According to RPBE on rescaled r²SCAN geometries, Ar bound to the N vacancy in TaN (P-6m2) (Ar coordination: 6 Ta + 8 N) (remark: not checked against measurements; the small cell strains the interstitial, raising its energy; a lower, broken-up form of the interstitial isn't counted) has a binding energy of interstitial Ar to the vacancy (positive if they attract, without zero-point energy) of 7.02 eV and a binding energy of interstitial Ar to the vacancy (positive if they attract, with zero-point energy from r2SCAN) of 7.02 eV.
At the r²SCAN level, Ar bound to the W vacancy in WC (P-6m2) (Ar coordination: 6 C + 7 W) (remark: not checked against measurements; the small cell strains the interstitial, raising its energy) shows a binding energy of interstitial Ar to the vacancy (positive if they attract, without zero-point energy) of 9.01 eV and a binding energy of interstitial Ar to the vacancy (positive if they attract, with zero-point energy) of 9.03 eV.